First-principles data

We ran vdW-DF2 on the (11-20) surface of Mg2CdHgTe4 in P3m1 (6.9 Å film) (remark: doubtful: it includes the strain energy of another functional's geometry) and found that its surface energy per unit area is 0.31 J m-2. When SrOsO₃ (strontium osmium oxide) in C2/m is calculated with HSE06 (remark: doubtful: it includes the strain energy of another functional's geometry), the formation enthalpy is -1.73 eV/atom. When a neutral iron vacancy defect (Vac_Fe) in Mg₂FeO₄ (magnesium iron oxide) in I4₁/amd (28-atom supercell, referenced to the pure elements) is calculated with LDA (remark: doubtful: it includes the strain energy of another functional's geometry), the ΔE_f is 7.99 eV. When the (010) surface of Mg2HgS3 in Fdd2 (18.2 Å film) is calculated with optB88-vdW, the calculated energy band gap is 1.89 eV. We ran PBEsol on a neutral silver vacancy defect (Vac_Ag) in Na₂AgSbBr₆ in R3 (40-atom supercell, referenced to the pure elements) and found that its ΔE_f is 0.56 eV. We ran rev-vdW-DF2 on a neutral tellurium vacancy defect (Vac_Te) (next to 3 Hf) in a sheet of Hf₂TiTe₆ (hafnium titanium telluride) (27-atom simulation cell) and found that its electron work function is 4.66 eV. We ran r²SCAN on a neutral Si vacancy (site 1 of 7) in GeSi15 in R3 (32-atom cell) and found that its mean radial shift ⟨Δr⟩ of the defect's first neighbours (negative if inward) is -0.376 Å and its max. displacement of host atoms is 1.111 Å. When Zn substituting for In in InGaAl2O6 in R3m (1 in 4) is calculated with SevenNet-l3i5 (machine-learned potential), the substitution energy is 1.45 eV.